{"compound": "Pb2Si5Ge5", "space_group": "Pm", "system": "1 + 1 superlattice", "method": "LDA", "remark": "doubtful: it includes the strain energy of another functional's geometry", "E_f [eV atom⁻¹]": 0.18}
{"compound": "trigonal Au₄In₄BiSb", "space_group": "P3̄m1, trigonal", "system": "2/2 SL", "method": "rMS-RPBEl", "remark": "doubtful: it includes the strain energy of another functional's geometry", "E_f [eV atom⁻¹]": -0.15}
{"compound": "monoclinic Rb₂Al₂BiAsH₂", "space_group": "Pm, monoclinic", "system": "3/3 SL", "method": "r2SCAN", "E_f [eV atom⁻¹]": -0.45}
{"compound": "V3Ni", "space_group": "Pm-3n", "method": "PET-OMat-S (machine-learned potential)", "E_f [eV atom⁻¹]": -0.16}
{"compound": "HfZrIr3Ni3", "space_group": "Pmmm", "system": "2 + 2 superlattice", "method": "optPBE-vdW", "remark": "doubtful: it includes the strain energy of another functional's geometry", "E_f [eV atom⁻¹]": -0.63}
{"compound": "monoclinic LaCl₂I", "space_group": "P2₁/m, monoclinic", "method": "SCAN+rVV10", "remark": "doubtful: it includes the strain energy of another functional's geometry", "E_f [eV atom⁻¹]": -2.58}
{"compound": "tetragonal CaLaTe₂", "space_group": "P4/mmm, tetragonal", "method": "r2SCAN", "E_f [eV atom⁻¹]": -1.85}
{"compound": "Ba2GaNbO6", "space_group": "Fm-3m", "method": "r2SCAN", "E_f [eV atom⁻¹]": -2.99}
{"compound": "marcasite-type ruthenium dinitride", "method": "r2SCAN", "remark": "doubtful", "E_f [eV atom⁻¹]": 0.26}
{"compound": "cubic HfPdNiAl", "space_group": "F4̄3m, cubic", "method": "r²SCAN+rVV10", "remark": "doubtful: it includes the strain energy of another functional's geometry", "E_f [eV atom⁻¹]": -0.72}
{"compound": "monoclinic TiSnSe₄", "space_group": "C2/m, monoclinic", "method": "r²SCAN+D3(BJ)", "E_f [eV atom⁻¹]": -0.81}
{"compound": "tetragonal NdPt₂Si₂", "space_group": "I4/mmm, tetragonal", "method": "r2SCAN", "remark": "doubtful: the cell isn't fully relaxed", "E_f [eV atom⁻¹]": -1.02}